DFT results

Q: What does HSE06 give for a H-for-C substitution (H_C) in zincblende carborundum?
A: The transition level ε(+1/+3) measured from the VBM is 0.89 eV, the transition level ε(+1/+3) measured down from the CBM is 1.34 eV, the transition level ε(0/+1) measured from the VBM is 2.04 eV and the donor ionization energy (0/+1) is 0.18 eV.

Q: What does ωB97M-V//r2SCAN+rVV10 give for Zr(NEtMe)4 adsorbed on amorphous SiO2 with 4.1 OH per nm² (intact molecule, surface coverage 0.69 nm^-2) (remark: the same calculation in r2SCAN+rVV10 missed its lab check; one small patch, and a learned potential made the glass; the surface is metastable, as it has a lower form; at best metastable, as a reacted form is lower in r2SCAN+rVV10)?
A: The electronic adsorption energy ΔE_ads, exothermic negative is -1.43 eV.